First-principles data

optB88-vdW//r2SCAN+rVV10 gives the reaction HfCp(NMe2)3 → C11H22HfN3* + H* (by C-H scission; HfCp(NMe2)3 = (cyclopentadienyl)tris(dimethylamido)hafnium) at a full inhibitor layer of 2,2,6,6-tetramethyl-3,5-heptanedione (enol) (bound by Hthd → C11H19O2* + ½ H2; 1.9 per nm²) on clean (0001) facet of Ru (supercell area of 1.57 nm²) (remark: not checked against measurements; a product has no bond to the surface, and might desorb) a reaction energy to the adsorbed products, relative to the separated reactants of 0.75 eV.